Computed values

1. As substituting for Si in plane 3 (site 3, 4 Si neighbors) at the a-Co0.50Si0.50/Si interface, sample 2: r²SCAN volume change on adding the dopant 2.62 Å^3, residual energy after dopant removal 0.00027 eV, residual volume change after dopant removal (absolute value) 0.45 Å^3
2. In in a void of the film (site 3, with 4 Ti, 3 Ge and 3 Si as neighbours) at a contact of amorphous Ti0.50(Si,Ge)0.50 on Si0.5Ge0.5, sample 17: r²SCAN volume change on adding the dopant 3.73 Å^3, residual energy after dopant removal 0.00 eV, residual volume change after dopant removal (absolute value) 0.18 Å^3